Compound, Space group, Case, Functional, Result
RuO2, P42/mnm, +2% biaxial strain in the (110) plane, MACE-MPA-0 (machine-learned potential), "energy relative to the unstrained cell 11.81 meV/atom; mean in-plane stress, positive in tension 8.746 GPa"
Ce₂N₂Se, No. 164, -1% equibiaxial strain in (0001), PBEsol, "energy relative to the unstrained cell 2.961 meV/atom; mean in-plane stress, positive in tension -2.461 GPa"
MgTiIrGa, F-43m, +1% uniaxial strain along [111], r2SCAN, "energy relative to the unstrained cell 1.187 meV/atom; uniaxial stress, positive in tension 2.683 GPa"
barium zincate, No. 63, +3% equibiaxial strain in (010), r2SCAN, "energy relative to the unstrained cell 13.98 meV/atom; mean in-plane stress, positive in tension 4.832 GPa"
Ag₅BrI₄, No. 139, -1% equibiaxial strain in (110), CHGNet 0.3.0+D3(BJ) (machine-learned potential), "energy relative to the unstrained cell 0.701 meV/atom; mean in-plane stress, positive in tension -0.444 GPa"
BaTeSe₂, No. 99, -2% equibiaxial strain in (001), r2SCAN, "energy relative to the unstrained cell 11.77 meV/atom; mean in-plane stress, positive in tension -3.069 GPa"
ZrIrCoAl, No. 216, +2.4% equibiaxial strain in (001), MACE-MPA-0 (machine-learned potential), "energy relative to the unstrained cell 9.675 meV/atom; mean in-plane stress, positive in tension 4.540 GPa"
La₃Tl₃S₃TeSe₂, No. 8, shear strain of +5.4% between the [100] and [010] directions, PBEsol, energy relative to the unstrained cell 6.345 meV/atom; shear stress 1.238 GPa
In₂Ga₂STe₃, No. 156, +1.5% equibiaxial strain in (0001), rVV10, "energy relative to the unstrained cell 3.043 meV/atom; mean in-plane stress, positive in tension 0.993 GPa"
gamma-germanium(IV) nitride, No. 227, under uniaxial strain of -2% in the [001] direction, r2SCAN, "energy relative to the unstrained cell 3.838 meV/atom; uniaxial stress, positive in tension -6.187 GPa"
wurtzite aluminum arsenide, -, under uniaxial strain of +1.2% in the [0001] direction, PBEsol, "energy relative to the unstrained cell 1.330 meV/atom; uniaxial stress, positive in tension 1.566 GPa"
BaLa₂SnO₆, No. 146, under uniaxial strain of +3% in the [0001] direction, r²SCAN+SOC, "energy relative to the unstrained cell 3.213 meV/atom; uniaxial stress, positive in tension 2.058 GPa"
LaBrClI, No. 6, shear strain of +2.25% between the [100] and [010] directions, r²SCAN+SOC, energy relative to the unstrained cell 1.078 meV/atom; shear stress 0.474 GPa
TiVSi, P4/nmm, +1% uniaxial strain along [100], MACE-MPA-0 (machine-learned potential), "energy relative to the unstrained cell 0.017 meV/atom; uniaxial stress, positive in tension 0.075 GPa"
TaMo₃, No. 71, shear strain of +1.5% between the [010] and [001] directions, MACE-MPA-0 (machine-learned potential), energy relative to the unstrained cell 1.944 meV/atom; shear stress 2.547 GPa
half-Heusler lithium zinc arsenide, -, under uniaxial strain of -1% in the [110] direction, SevenNet-l3i5 (machine-learned potential), "energy relative to the unstrained cell 0.445 meV/atom; uniaxial stress, positive in tension -0.803 GPa"
LiH, R3m, -4.5% biaxial strain in the (0001) plane, PET-MAD-S 1.6 (machine-learned potential), "energy relative to the unstrained cell 13.13 meV/atom; mean in-plane stress, positive in tension -6.306 GPa"
cubic aluminum nitride, No. 216, under uniaxial strain of -1% in the [110] direction, MEAM (force field), "energy relative to the unstrained cell 0.658 meV/atom; uniaxial stress, positive in tension -2.062 GPa"
AlBN₂, No. 160, +3% equibiaxial strain in (0001), PBEsol, "energy relative to the unstrained cell 24.42 meV/atom; mean in-plane stress, positive in tension 15.25 GPa"
B1 strontium selenide, -, "(001) in-plane biaxial strain of -3.6%, no out-of-plane cell relaxation", mBEEF, "energy relative to the unstrained cell 34.57 meV/atom; mean in-plane stress, positive in tension -5.184 GPa"
CoSn2, Fm-3m, -1% biaxial strain in the (001) plane, MACE-MPA-0 (machine-learned potential), "energy relative to the unstrained cell 2.297 meV/atom; mean in-plane stress, positive in tension -1.914 GPa"
Ag₂Al₂SSe₃, No. 5, under uniaxial strain of +3.6% in the [100] direction, PBEsol, "energy relative to the unstrained cell 4.239 meV/atom; uniaxial stress, positive in tension 1.697 GPa"
HfSeTe, No. 156, +3% equibiaxial strain in (0001), rVV10, "energy relative to the unstrained cell 14.36 meV/atom; mean in-plane stress, positive in tension 2.704 GPa"
Mg4Si3GeN8, P1, -1.2% uniaxial strain along [010], PET-OMAD-S+D3(BJ) (machine-learned potential), "energy relative to the unstrained cell 1.127 meV/atom; uniaxial stress, positive in tension -2.723 GPa"